Calculated properties

an O vacancy holding two H in amorphous In-Ga-Zn oxide (In:Ga:Zn = 1:3:6), mean over sites
functional: HISS
remark: a learned potential made the glass; not checked against measurements
reaction energy per H of filling the vacancy from H2 gas (negative if favourable) (charge 0 when empty and 0 when filled, Fermi level at the conduction band minimum): -0.09 eV
reaction energy per H of filling the vacancy from H2 gas (negative if favourable) (charge +2 when empty and 0 when filled, Fermi level at the conduction band minimum): -0.59 eV

indium metal (space group I4/mmm, no. 139), orientation-averaged, single crystal, diffuse surface scattering (p = 0)
functional: RPBE + a Boltzmann size-effect model
remark: not checked against measurements
square-wire resistivity at 295 K (5 nm wide): 27.2 μΩ cm
square-wire resistivity at 295 K (10 nm wide): 19.0 μΩ cm
square-wire resistivity at 295 K (20 nm wide): 14.9 μΩ cm
square-wire resistivity at 295 K (50 nm wide): 12.7 μΩ cm